{"formula": "MgF2(110)", "case": "reaction Mg(HCOO)* + F* + HCOOH(g) → Mg(HCOO)2* + HF(g) at a top Mg atom (originally bonded to 5 F), 1.58 nm² cell", "xc": "rev-vdW-DF2//r²SCAN+rVV10", "remark": "not checked against measurements; a state may be metastable", "energy of reaction for ligand uptake [eV]": 0.33}
{"formula": "AlMe2Cl adsorbed on TiN(111), with a full layer of O in the places of the next N, and H on one O in three", "case": "adsorbed as the whole molecule, 1.08 per square nanometre", "xc": "rev-vdW-DF2", "remark": "not checked against measurements; an idealized termination", "adsorption energy relative to ½ [AlMe2Cl]2 [eV]": -1.10}
{"formula": "B20 CoSi(001) / 4 atomic planes of bcc Ta(110) / B20 CoSi(001) junction", "case": "written from the bottom layer up, lattice-matched with 5:12:5 surface cells, strains up to 3.2%, close-packed rows misoriented by 8° at the lower interface and 8° at the upper", "xc": "DFT (r2SCAN)", "remark": "an idealized interface", "interlayer spacing (between the lower CoSi and the Ta) [Å]": 2.42, "smallest nearest-neighbour Si–Ta separation between the lower CoSi crystal and the tantalum [Å]": 2.45, "smallest nearest-neighbour Co–Ta separation between the lower CoSi crystal and the tantalum [Å]": 2.36}
{"formula": "gas-phase dissociation AcOMe → OAc + CH3", "case": "parent molecule: methyl acetate", "xc": "r²SCAN-D4//ωB97X-D3(BJ)", "remark": "not checked against measurements", "dissociation energy at 0 K [eV]": 3.19}
{"formula": "a-SiO2 (4.1 OH/nm²)", "case": "reaction C2H3O2* + H2O → AcOH + OH* at a full inhibitor layer of acetic acid (bound by AcOH + OH* → C2H3O2* + H2O; 3.4 per nm²), surface cell area 1.45 nm²", "xc": "optB88-vdW//r²SCAN+rVV10", "remark": "r2SCAN+rVV10 missed its lab check on layers' densities and losses; one patch of a glass that a learned potential made; the slab has a lower form", "ΔE_rxn (separated reactants → adsorbed products) [eV]": -0.54, "E(separated products) − E(separated reactants) [eV]": 0.23, "energy required to desorb the gaseous product [eV]": 0.77}
{"formula": "Mo (110), bare", "case": "MoO2Cl2 adsorbed on a full inhibitor layer of 1,3-dimethylimidazol-2-ylidene (bound by IMe → C5H7N2* + ½ H2; 2.6 per nm²), less one molecule per cell,, 1.54 nm² supercell, gas pressure 10 Pa", "xc": "transition-state theory on rev-vdW-DF2//r²SCAN+rVV10", "remark": "not checked against measurements; its electronic state is in doubt; with estimated vibrations", "log10 θeq of the intact molecule at 400 °C, neglecting reactions": 0.0}
{"formula": "silicon nitride wet-etch step in which water, aided by H3PO4, cleaves the Si–N bond of Si(OH)2-NH in the ring cluster model Si(OH)2NH(SiH2NH)2 in aqueous solution", "case": "plus 3 explicit H2O, etchant conc. 1 M, proceeding associatively on a path other than the lowest found", "xc": "r²SCAN-D4/SMD//B3LYP-D4", "remark": "this method missed its lab check; ωB97M-V's Si-N barriers are far below those from measured etch rates", "maximum Gibbs energy rise from the reactants or any minimum to a later transition state at 25 °C [kJ mol⁻¹]": 40.7}
{"formula": "ligand redistribution Zn(C2H5)2(g) + AlI3(g) → Zn(C2H5)I(g) + Al(C2H5)I2(g)", "xc": "r²SCAN-D4//ωB97X-D3(BJ)", "remark": "not checked against measurements", "heat of reaction ΔH at 298 K [kJ mol⁻¹]": -50.5}